Crystal & Symmetry & System & Theory & Remark & Substitution energy [eV] \\
\hline
TiHf$_{2}$C$_{3}$ & P2/m & vanadium substituting for titanium, substitution level 1/4 & GGA-PBEsol & - & 1.2 \\
A15 GaMo$_{3}$ & - & germanium substituting for gallium, substitution level 1/8 & GGA-PBEsol & - & -0.1 \\
ZrO$_{2}$ & Ccce & bismuth substituting for zirconium, +2% biaxial strain in the (110) plane, 1/8 doping & PET-OMat-S (machine-learned potential) & doubtful & 7.9 \\
Al$_{2}$Ga$_{4}$N$_{5}$P & P3m1 & tin substituting for aluminum (next to 4 N), substitution level 1/8 & GGA-PBE & doubtful: it includes the strain energy of another functional's geometry & 4.5 \\
willemite-II Si$_{3}$N$_{4}$ & - & sulfur substituting for nitrogen, substitution level 1/16 & GGA-PBE & doubtful & 4.9 \\
ordered Sn$_{0.1}$Ge$_{0.9}$ & Cm & silicon substituting for germanium (site 8 of 9), substitution level 1/27 & r2SCAN meta-GGA & doubtful: it includes the strain energy of another functional's geometry & 0.1 \\
ε-SnAg$_{3}$ & - & zinc substituting for silver (site 2 of 2), substitution level 1/24 & GGA-PBE & doubtful & 0.2 \\
Ge$_{3}$Bi$_{2}$Te$_{6}$ & Cm & aluminum substituting for germanium (site 2 of 3), substitution level 1/9 & DFT-LDA & doubtful: it includes the strain energy of another functional's geometry & -0.4 \\
Cu$_{2}$Sc & I4/mmm & platinum substituting for copper, substitution level 1/18 & revPBE & doubtful: it includes the strain energy of another functional's geometry & -1.7 \\
NbSi$_{2}$ & P3$_{1}$12 & tantalum substituting for niobium, substitution level 1/9 & PET-MAD-S 1.6 (machine-learned potential) & - & 0.2 \\
SnNiZr & I-4m2 & aluminum substituting for tin, -1% biaxial strain in the (001) plane, 1/8 doping & r2SCAN+rVV10 & doubtful: it includes the strain energy of another functional's geometry & 1.0 \\
TiAl & P-6m2 & W substituting for Ti, 1 in 18 & r2SCAN meta-GGA & doubtful: it includes the strain energy of another functional's geometry & 0.1 \\
Ge3N4 & I-43d & O substituting for N, 1 in 16 & GGA-PBE & - & -0.8 \\
LaNdH6 & R-3m & Y substituting for Nd, 1 in 4 & MACE-MPA-0 (machine-learned potential) & - & 0.0 \\
2H-SnS$_{2}$ & P-3m1 & bismuth substituting for tin, -2.4% biaxial strain in the (0001) plane, 1/9 doping & vdW-DF-C09 & doubtful: it includes the strain energy of another functional's geometry & 1.5 \\
costibite CoSbS & - & bismuth substituting for antimony, substitution level 1/8 & GGA-PBEsol & - & 0.6 \\
NiCuS$_{2}$ & P3m1 & zinc substituting for nickel (site 3 of 3), substitution level 1/9 & GGA-PBEsol & - & -0.3 \\
LiRh2Si2 & P4/mbm & Sb substituting for Si, 1 in 12 & r2SCAN+SOC & doubtful: it includes the strain energy of another functional's geometry & 2.0 \\
defect chalcopyrite Ga$_{2}$HgTe$_{4}$ & I-4 & cadmium substituting for gallium (site 1 of 2), substitution level 1/10 & PBE+D4 & doubtful: it includes the strain energy of another functional's geometry & 0.6 \\
AlAgCs$_{2}$Cl$_{6}$ & Fm-3m & germanium substituting for aluminum, substitution level 1/4 & r2SCAN meta-GGA & - & 3.6 \\
chalcopyrite GaCuSe$_{2}$ & - & tin substituting for gallium, substitution level 1/8 & GGA-PBE & - & 1.2 \\
Sn$_{2}$Na & C2/m & indium substituting for tin (site 2 of 5), substitution level 1/16 & GGA-PBEsol & - & 0.2 \\
thortveitite-type In$_{2}$Ge$_{2}$O$_{7}$ & C2/m & lead substituting for indium, substitution level 1/6 & DFT-LDA & doubtful: it includes the strain energy of another functional's geometry & 2.1 \\
ordered GaSe$_{0.75}$S$_{0.25}$ & P3m1 & germanium substituting for gallium (site 1 of 4), substitution level 1/16 & DFT-LDA & doubtful: it includes the strain energy of another functional's geometry & 1.7 \\
defect chalcopyrite CdIn2Te4 & I-4 & Ga substituting for Cd, 1 in 5 & r2SCAN meta-GGA & doubtful & 1.1 \\
cubic GaAs & - & iron substituting for gallium, substitution level 1/27 & GGA-PBEsol & doubtful: it includes the strain energy of another functional's geometry & 2.0 \\
CoWSi$_{4}$ & P4/mmm & aluminum substituting for cobalt, substitution level 1/4 & SevenNet-0 (machine-learned potential) & - & 1.8 \\
AlGaInAs$_{3}$ & Pmm2 & germanium substituting for aluminum, substitution level 1/4 & SevenNet-0 (machine-learned potential) & - & 1.1 \\
InGaTe2 & R-3m & Zn substituting for In, 1 in 7 & PET-OMat-S (machine-learned potential) & - & 0.2 \\
rutile-type IrO$_{2}$ & - & tungsten substituting for iridium, substitution level 1/8 & PET-OMAD-S (machine-learned potential) & - & -3.4 \\
YSc4InN6 & C2/m & Zr substituting for Sc (site 2 of 2), 1 in 12 & optB88-vdW & doubtful: it includes the strain energy of another functional's geometry & 0.3 \\
Nb$_{6}$AsP$_{5}$ & C2 & zirconium substituting for niobium (site 4 of 4), substitution level 1/30 & PET-OMAD-S (machine-learned potential) & - & -0.4 \\